Computed values

Calculations on Zr2IrRu3 (R-3m) (-0.75% biaxial strain in the (0001) plane) with GGA-PBEsol yield an energy difference ΔE with respect to the unstrained lattice of 2.797 meV/atom and an average of the two in-plane principal stresses (tension taken as positive) of -3.280 GPa.
With WC, we obtain for Ba2SnOS3 (Immm) (remark: doubtful) a hole effective mass m_h* harmonically averaged over directions of 0.653 mₑ.
Calculations on C12H4F4Cl2Se2 (#2) with rVV10 (remark: doubtful: the cell isn't fully relaxed) yield an electron effective mass of 6.77 mₑ.
Calculations on HfTi3O8 (#8) (-1% biaxial strain in the (001) plane) with GGA-PBEsol yield an electron effective mass of 0.67 mₑ.
With r²SCAN, we obtain for SrVNiAs2 (#119) an electronic density of states near the Fermi level (within about 0.2 eV) of 0.420 states/eV per atom, a DOS spin polarization near E_F of 37.39 %, a Voigt–Reuss–Hill shear modulus of 32.03 GPa, a VRH-averaged elastic modulus E of 83.37 GPa, an elastic stiffness c11 of 139.3 GPa and an elastic stiffness c12 of 39.04 GPa.
Calculations on Sr2PtIn3Ga4 (#115) with MS-B86bl (remark: doubtful) yield an electronic density of states near the Fermi level (within about 0.2 eV) of 0.334 states/eV per atom.
Calculations on Mg4MnSe4Te (#82) with GGA-PBEsol yield a net spin moment of 0.50 μ_B/atom.
With DFT-LDA, we obtain for HfTiTe4 (#13) an electronic density of states near the Fermi level (within about 0.4 eV) of 0.468 states/eV per atom.
Calculations on YSc2In2N5 (#160) (+1.5% uniaxial strain along [0001]) with r²SCAN yield an a of 3.301 Å, a length of lattice vector c of 40.34 Å, a density of 6.262 g/cm³, a ⟨d_NN⟩ of 2.311 Å, a shortest Sc–neighbor distance in the first coordination shell of 2.275 Å and a distance from Sc to its farthest first-shell neighbor of 2.319 Å.
With vdW-DF2, we obtain for Ti3PtS8 (#164) (on the lattice of Hf3PtS8) a hole effective mass m_h* harmonically averaged over directions of 1.222 mₑ.
With GFN1-xTB (tight binding), we obtain for Al7P2As3Sb2 (#8) a volume per atom of 22.4 A^3/atom.
With optB86b-vdW, we obtain for Y3Se4 (#166) an electronic density of states near the Fermi level (within about 0.2 eV) of 0.276 states/eV per atom.